AsNSr2Zn (1 0 0) surface [P21/m], 19.5 Å thick film by PET-OMAD-S (machine-learned potential) → surface energy 0.55 J/m²
Ag3AlGa2S6 [P31m] by TPSS (remark: doubtful: this method may have relaxed the cell to another structure than the given one) → formation energy referenced to the P3m1 phases of AgAlS2 and AgGaS2 0.523 meV per atom
Ir2Rh [Immm], (001) surface, 16.2 Å film by r2SCAN+SOC → near-Fermi-level density of states (DOS, window half-width ≈ 0.2 eV) 1.222 states/eV per atom
La2MgZn (1 1 0) surface [Fm-3m], 8.0 Å thick film by r2SCAN → calculated Eg 0.00 eV
O3PbZr [Imma] by HSE06 → calculated maximum gap around the Fermi energy 3.151 eV, calculated electronic gap between occupied and empty levels 3.151 eV
C4MoTiZr2 [P-1], Ge atom occupying a C lattice site (Ge(C)) (next to 2 Mo, 1 Ti and 3 Zr), on 1 of 16 sublattice sites by r2SCAN → cell parameter a 3.265 Å, lattice constant b 5.598 Å, cell parameter along the c axis 5.584 Å, mean distance between the dopant and its 6 nearest neighbours 2.522 Å, ΔV_atom/V_atom 4.071 %
In2SnTi5 (1 0 0) surface [I4/mmm], 8.3 Å thick film by r2SCAN → mean nearest-neighbour (NN) spacing 2.857 Å, geometric slab thickness excluding atomic radii 6.637 Å, shortest interatomic distance 2.777 Å
AlCaGaIr [R3m] by vdW-DF-cx → near-Fermi-level density of states (DOS, window half-width ≈ 0.2 eV) 0.384 states/eV per atom, ⟨vF⟩ 5.559 10⁵ m/s
BaCuSi (11-20) surface [P-6m2], 12.3 Å thick film by TM → near-Fermi-level density of states (DOS, window half-width ≈ 0.2 eV) 0.839 states/eV per atom
CuAl5 [P-3m1], neutral Cu-on-Al antisite (site 3 of 3), 24-atom cell, Cu-rich by PBEsol → formation energy -0.05 eV
CdTiO3 [Pmc21] by AK13 → calculated maximum gap around the Fermi energy 2.773 eV, calculated electronic gap between occupied and empty levels 2.773 eV [measured: CdTiO3 (phase not stated): band gap 2.8 eV]
Pd5Sn (0 1 0) surface [C2/m], 8.0 Å thick film by PET-MAD-S 1.6 (machine-learned potential) → surface energy 1.55 J/m²
Cd2CuGaSe4 [Pmn21] by PET-OMAD-S+D3(BJ) (machine-learned potential) → arithmetic mean of the Voigt and Reuss shear moduli 18.64 GPa, Hill-averaged Young's modulus 50.90 GPa, max. Γ phonon freq. (computed cell) 251.7 cm-1, ν_VRH 0.365, polycrystalline longitudinal elastic wave velocity vl 3.865 km s⁻¹, transverse wave speed cT in a polycrystalline solid 1.781 km s⁻¹
Cd2HgS3 (1 0 0) surface [Cmc21], 12.4 Å thick film by PBEsol → calculated Eg 1.20 eV
FeGeNb (1 0 0) surface [Pnma], 12.5 Å thick film by PBEsol → near-Fermi-level density of states (DOS, window half-width ≈ 0.2 eV) 0.962 states/eV per atom
AuClRb2 (10-10) surface [R-3m], 6.8 Å thick film by r2SCAN+D3(BJ) → calculated minimum direct band gap 1.542 eV
Sr3V2O8 [R-3m], Lu substituting for Sr (10-fold site), 1 in 6 by PBEsol → total spin magnetic moment of the cell 0.995 μ_B, maximum spin magnetic moment on a single atom 0.558 μ_B
CSScY (11-20) surface [R3m], 8.9 Å thick film by EV93 → IP 2.91 eV
Cl6Cu2LaTl [R-3] by PET-MAD-S 1.6 (machine-learned potential) → θD from the mean sound velocity 86.68 K
C2Hf4InSb (11-20) surface [P-6m2], 5.0 Å thick film by r2SCAN → surface energy 2.03 J/m²
scotlandite (O3PbS), (0 1 0) surface plane, 5.3 Å thick film by revTPSS (remark: doubtful: it includes the strain energy of another functional's geometry) → surface energy 0.26 J/m²
Co3Pt2Al [P4/mmm], (110) surface, 7.6 Å film by PBEsol → electron work function 5.06 eV
Hf3Zr3CN5 [Pmm2], neutral Hf-on-Zr antisite (site 3 of 3), 24-atom cell, from the pure elements by SevenNet-0 (machine-learned potential) → formation energy -0.20 eV
chalcopyrite AgInSe2 [I-42d], Ti substituting for In, 1 in 8 by PBEsol (remark: doubtful: the moment doesn't fit the electron count, so bands are partly filled on this k-mesh) → total spin magnetic moment of the cell 0.778 μ_B, maximum spin magnetic moment on a single atom 0.579 μ_B
CCrGaNb [P63mc] by PBEsol → incompressibility 190 GPa
Cd3S5Zn2 [Cm], In atom occupying a Cd lattice site (In(Cd)) (site 2 of 3), on 1 of 9 sublattice sites by r2SCAN → cell parameter a 6.931 Å, lattice constant b 4.004 Å, cell parameter along the c axis 16.89 Å, mean distance between the dopant and its 4 nearest neighbours 2.539 Å, ΔV_atom/V_atom 1.089 %
WC-type TeZr by HSE12 → near-Fermi-level density of states (DOS, window half-width ≈ 0.4 eV) 0.120 states/eV per atom
Ba2CaFe2O9Ru [P-3m1] by r2SCAN+rVV10 (remark: doubtful: the cell and its end members may not have kept one structure) → formation energy referenced to the P-3m1 phases of Ba3RuFe2O9 and Ca3RuFe2O9 13.40 meV per atom
Al2Ru3Ti (1 1 0) surface [P4/mmm], 8.5 Å thick film by HISS → near-Fermi-level density of states (DOS, window half-width ≈ 0.2 eV) 0.314 states/eV per atom
Au2Nb [I4/mmm], neutral Au antisite on the Nb site (Au(Nb)), 27-site supercell, μ_Nb at the Nb-rich limit by PET-OMat-S (machine-learned potential) → formation energy 1.26 eV
Ir5V4W [P4/mmm] by PET-MAD-S 1.6 (machine-learned potential) → formation energy -0.49 eV/atom
Ti4C2PSe [P-6m2] by PET-OMAD-S (machine-learned potential) → wavenumber of the lowest-lying optical phonon at the Brillouin zone centre (negative if imaginary) 150.2 cm-1